Ti4CoBi2 [I4/mcm, #140] / r2SCAN meta-GGA (remark: the magnetic order is undecided) / net magnetization: 0.00 μ_B/atom
Pt3Pb2Te2 [Pmmn, #59] / r2SCAN meta-GGA / net magnetization: 0.00 μ_B/atom
La2CoGaO6 [R-3] / r2SCANh / net magnetization: 0.00 μ_B/atom
Mg4CoCu3 [Pmm2] / r2SCAN meta-GGA / net magnetization: 0.20 μ_B/atom